First-principles data

[LAK on r2SCAN geometries] amorphous InGaO_x (In/Ga = 1/5), O atom (bonded to 1 In and 2 Ga; 3.77 Å from the defect) at interstitial H (charge -1; as a hydroxyl; nearest metals Ga at 2.4 Å, Ga at 2.7 Å, In at 2.7 Å, Ga at 2.8 Å and In at 3.2 Å) (remark: such values missed their lab check; a learned potential made the glass; it may ionize in a larger cell; metals trap two of the electrons, and in HSE06 such forms are almost never as stable as charge +1): quadrupole coupling C_Q of ¹⁷O = 3.57 MHz
[r2SCAN with a full core hole] amorphous In-Ga-Zn oxide (In:Ga:Zn = 1:1:2), O atom (neighbours Zn at 1.86 Å (which has 3 O), Ga at 1.87 Å (4 O), Ga at 1.89 Å (4 O); 3.33 Å from the defect) at an O vacancy (charge +2; the missing O was bonded to 2 In and 1 Ga; nearest metals In at 2.3 Å, In at 2.3 Å, Ga at 3.2 Å, Ga at 3.3 Å and Ga at 3.3 Å), 1 eV broadening, energy scale calibrated to ZnO's measured peak (remark: such values missed their lab check; a learned potential made the glass; includes a lasting rearrangement of the glass): onset of the O K-edge absorption (where the cross-section reaches 0.25 Mb) = 532.39 eV, centroid of the O K-edge absorption (over 528 to 548 eV) = 538.80 eV, peak energy of the O K-edge absorption (1st of 4 peaks) = 534.6 eV, peak energy of the O K-edge absorption (2nd of 4 peaks) = 537.9 eV, peak energy of the O K-edge absorption (3rd of 4 peaks) = 542.7 eV, peak energy of the O K-edge absorption (4th of 4 peaks) = 545.8 eV
[LAK on r2SCAN geometries] AlP (F-43m) with 6.25% of the Al atoms replaced by Si (1.5×10²¹ cm⁻³), periodic array of neutral dopants, at the undoped r2SCAN lattice, no spin-orbit coupling (remark: not checked against measurements): Fermi level above the conduction band edge = 0.417 eV
[PBEsol + Landauer transport] C at the Σ9 (114)[11̄0] symmetric tilt boundary in face-centred cubic Ir, interstitial, 0.8 solute atoms per nm² (remark: the same calculation in r2SCAN missed its lab check on pure metals' clean boundaries; a lower structure may exist; may not be converged): specific resistance added to the clean boundary's = 0.033 fΩ m², specific resistance = 0.576 fΩ m², mean electron reflection probability = 54.3 %, Landauer conductance per area = 0.9424 ×10¹⁵ S/m²
[transition-state theory on rev-vdW-DF2//r2SCAN+rVV10] amorphous SiO2 with 1.4 free OH per nm², ligand transfer O* + WOF4 → O-WOF3* + F*, which hands F to a top Si atom (originally bonded to 4 O), 1.45 nm² cell (remark: not checked against measurements; a higher saddle may lie on the way; one patch of a glass that a learned potential made; the site is in a strained three-membered ring; the surface is metastable, as it has a lower form): log10 of the rate of crossing the barrier in s⁻¹ (from the gas at 1 Torr, per free site, 150 °C) = -0.7, log10 of the rate of crossing the barrier in s⁻¹ (from the gas at 1 Torr, per free site, 250 °C) = -0.5, log10 of the rate of crossing the barrier in s⁻¹ (from the gas at 1 Torr, per free site, 350 °C) = -0.3, log10 of the rate constant of crossing the barrier in s⁻¹ (from the adsorbed state, 150 °C) = 3.6, log10 of the rate constant of crossing the barrier in s⁻¹ (from the adsorbed state, 250 °C) = 5.4, log10 of the rate constant of crossing the barrier in s⁻¹ (from the adsorbed state, 350 °C) = 6.7
[r2SCAN] C1 Mo1 (#187), Bi diffusing by the vacancy mechanism, on C's site, paired with a vacancy of C: Bader charge of Bi (in the lowest state) = -0.15 e, magnetic moment of Bi (in the lowest state) = 0 μB, relaxation volume (in the lowest state) = 22.5 Å³, shortest Bi-Mo distance (in the lowest state) = 2.46 Å, shortest Bi-C distance (in the lowest state) = 2.98 Å
[r2SCAN on HSE06 geometries] m-ZrO₂, (Ti_Zr + La_Zr) complex, charge 0, spin 1/2, about C1 symmetry, nucleus: Zr with 7 O at 2.01 to 2.35 Å, 2.16 Å from the atom with the most spin (remark: a lower, rearranged state exists; the isotropic part lacks core polarization; in a test radical the isotropic part was over 25% off the all-electron value): axial ⁹¹Zr hyperfine coupling b (A∥ = a + 2b) = -0.81 MHz
[PBEsol on HSE06 geometries] HfZrO4 (Pc), Sc on Hf's site next to Ti on Hf's site, polar orthorhombic phase, Hf and Zr in alternate (001) planes, charge 0, spin 1/2, about C1 symmetry, nucleus: Sc with 7 O at 2.10 to 2.32 Å, part of the defect, 2.16 Å from the atom with the most spin (remark: a lower, rearranged state exists): net spin on the atom (in its Voronoi cell) = -0.009 electrons
[r2SCAN+rVV10] otherwise hydrogen-saturated 2×1 silicon (001) surface, band of the Si-H stretch of SiH bonded to three Si (one mode per cell) at the reacting site after the step H2O(g) → OH* + H* (at the two atoms of one dimer (bare Si and bare Ge)), 2.4 nm² cell (remark: the product may have lower forms): harmonic wavenumber = 2137 cm-1, anharmonic wavenumber (Morse estimate) = 2055 cm-1, harmonic wavenumber with D in place of H = 1537 cm-1
[rev-vdW-DF2] CoH(PF₃)₄* → CoH(PF₃)₃* + PF₃* step on Si-terminated CoSi₂(111) already holding 2.7 N(CH₃)₂* per nm², 1.49 nm² cell: Co-P distance in the transition state (breaking bond) = 3.19 Å, magnitude of the transition state's imaginary frequency (rigid slab) = 33 cm-1, net Bader charge on the adsorbate in the transition state = -0.84 e, zero-point correction to the forward barrier = -0.12 eV
[r2SCAN] Mo (#229), Os_Mo: Bader charge of Os = -1.23 e, magnetic moment of Os = 0 μB, relaxation volume = -1.5 Å³, shortest Os-Mo distance = 2.74 Å
[HSE06-D3(BJ)//r2SCAN+rVV10] amorphous Si₂N₂O surface with 1.7 NH₂/nm², 3.4 OH/nm² and 3.4 NH/nm², etch step (*NH)(*O)Si(OH)2 + H2O(g) + H2O(g) → (*NH)Si(OH)3 + *OH + H2O(g) (H2O breaking the Si-O back bond, with a second H2O as the proton's relay; once the site has reacted with 1 H2O), at the Si that starts bonded to O at 1.62, O at 1.63, O at 1.66 and N at 1.71 Å, whose 1.66 Å bond breaks, 1.18 nm² cell (remark: not checked against measurements; a better way to the gas may need less; its edge-sharing tetrahedra may be unusually reactive; one patch of a glass that a learned potential made; one site of one small amorphous model; the surface is metastable, as it has a lower form): desorption energy of the gaseous product = 0.60 eV
[HSE06] 4H-SiC (P63mc), B on Si's site next to Cl on C's site, 4H polytype, charge +1, spin 1/2, on the hexagonal site of C and the quasi-cubic site of Si, about C1 symmetry, nucleus: Si with 4 C at 1.89 to 1.90 Å and 1 Si at 2.64 Å, 2.64 Å from the atom with the most spin: net spin on the atom (in its Voronoi cell) = 0.053 electrons, net s spin on the atom (in its PAW sphere) = 0.003 electrons, net p spin on the atom (in its PAW sphere) = 0.002 electrons, net d spin on the atom (in its PAW sphere) = 0.013 electrons
[PBEsol] Cu (#225), triangular Cu_15 island on the (111) face, unreconstructed, one layer high on the crystal's own sites, 6×6 cell, bounded by B steps (triangular microfacets): lowering of its energy by relaxation = 0.35 eV, mean bond length within the island = 2.473 Å, mean height above the clean terrace = 1.96 Å
[r2SCAN] cubic Y2O3 (Ia-3), Al on Y's site next to F on O's site, charge 0, C1 symmetry, local vibrational mode: the highest of 2, mainly a stretch of O-Al (remark: its lab check passed, but had no case like this; may lie within the host's longitudinal optical band): isotope shift of the harmonic wavenumber (¹⁸O in place of ¹⁶O at an O 1.82 Å from the defect's Al) = -7.1 cm-1
[r2SCAN] Ce1 O2 (#225), cleavage fracture on (110) planes, fluorite-type structure, cut between atomic planes 1.92 Å apart, with Ce and O outermost on both sides: traction (at a rigid opening of 0.15 Å) = 12.0 GPa, traction (at a rigid opening of 0.3 Å) = 18.0 GPa, traction (at a rigid opening of 0.45 Å) = 20.1 GPa, traction (at a rigid opening of 0.52 Å) = 20.3 GPa, traction (at a rigid opening of 0.6 Å) = 20.1 GPa, traction (at a rigid opening of 0.8 Å) = 18.2 GPa